Calculated properties

adsorbate-free Ru(0001), Ru atom (in C10H9Ru; bonded to 10 C) of the adsorbed product of the step RuCp2 → C10H9Ru* + H* (RuCp2 dissociates at a C-H bond of a ring), coverage 0.99 × 10¹⁴ cm⁻²
functional: PBEsol ΔSCF on r2SCAN+rVV10 geometries
remark: its lab check passed, but had no case like this; the product may have lower forms; less sure for a transition metal in a compound
Ru 3d5/2 core-level binding energy relative to EF (calibrated against one experimental peak): 280.10 eV
Ru 3d5/2 BE shift from the substrate signal: 0.11 eV